Simulation summary

trigonal tellurium [P3121], Pt in an interstitial position (Pt_i); r²SCAN+rVV10; Bader charge on Pt for defect charge state q = 0: -0.50 e